First-principles data

When monoclinic K4AgAuAs2 (C2/m) is calculated with DFT-PBEsol, the mean Ag–neighbor distance (2 nearest neighbors) is 2.520 Å and the mean Au–neighbor distance (2 nearest neighbors) is 2.498 Å.
We ran DFT-PBE on Rb3AgAu2C6N6 (P-1) and found that its mean Ag–neighbor distance (2 nearest neighbors) is 2.038 Å.